Computed values

With HSE06 on r²SCAN geometries, we obtain for an In atom (with a share of the trapped electrons; neighbours O at 2.13, 2.23 and 2.30 Å; nearest metal Zn at 2.82 Å; 4.48 Å from the defect) at interstitial H (charge -1; as a hydroxyl; nearest metals Zn at 2.3 Å, Zn at 2.4 Å, Ga at 3.0 Å, In at 3.0 Å and Zn at 3.0 Å) in low-density a-InGaZnO₄ model with ρ = 5.53 g·cm⁻³ (remark: such values missed their lab check, which had only other elements; a learned potential made the glass; metals trap two of the electrons, and in HSE06 such forms are almost never as stable as charge +1; includes a lasting rearrangement of the glass; the sign means little, as η is near 1) a quadrupole coupling C_Q of ¹¹⁵In of -333 MHz and a field-gradient asymmetry η of 0.92.